Computed values

Si(100)-(2×1) with one H and one OH per dimer, OH on the same side of the row throughout, versus amorphous SiO2 carrying 4.1 OH per square nanometre, initial uptake of tetrakis(ethylmethylamido)hafnium with no inhibitor, partial pressure of the precursor: 10 Pa / transition-state theory on r2SCAN+rVV10 (no better than guessing on published processes) (remark: this method missed its lab check on sticking probabilities; first steps on ideal surfaces, not a film's selectivity; one patch of a glass that a learned potential made; the slab has a lower form; this approach missed its lab check on selectivity; uptake on SiO2 may be too high; uptake on hydroxylated Si may be too high) / log10 of the uptake rate on hydroxylated Si over that on SiO2 (150 °C): 0.0 / log10 of the uptake rate on hydroxylated Si over that on SiO2 (250 °C): 0.0 / log10 of the uptake rate on hydroxylated Si over that on SiO2 (350 °C): 0.0